According to HSE06 on r2SCAN geometries, the P-4m2 phase of Si3Ge with magnesium substituted for 2.08% of its silicon atoms (7.5×10²⁰ dopants per cm³) (ordered alloy, neutral dopant supercell, mm2 site bonded to 2 Si and 2 Ge, cell not relaxed after doping (undoped r2SCAN lattice), no spin-orbit) (remark: not checked against measurements; unreliable, as the coarse k-mesh may polarize the carriers falsely; its carriers are neither clearly free nor bound) has a CBM exchange splitting ΔEex (minority − majority) of 0.010 eV.

At the HSE06 on r2SCAN geometries level, gallium-doped diamond (Fd-3m, 0.781% of C sites substituted, 1.4×10²¹ cm⁻³) (periodic charge-neutral doping, pristine r2SCAN lattice constants, SOC not included) (remark: not checked against measurements; unreliable, as the coarse k-mesh may polarize the carriers falsely; its carriers are neither clearly free nor bound) shows a CBM exchange splitting ΔEex (minority − majority) of 0.009 eV.